compound & space group & case & theory & remark & surface energy γ [J/m^2] \\
\hline
strontium bromide (SrBr$_{2}$) & P4/n & (121)-oriented surface & DFT-r2SCAN & - & 0.3 \\
arsenic triselenide (As$_{2}$Se$_{3}$) & C2/m & (40$\bar{1}$)-oriented surface & DFT-r2SCAN & - & 0.1 \\
iridium monoboride (IrB) & I4$_{1}$md & (107)-oriented surface & DFT-r2SCAN & - & 2.0 \\
GeH$_{6}$N$_{2}$S$_{3}$Zn & R3 & (11$\bar{2}$0)-oriented surface & DFT-r2SCAN & perhaps lowered by a distortion & 0.2 \\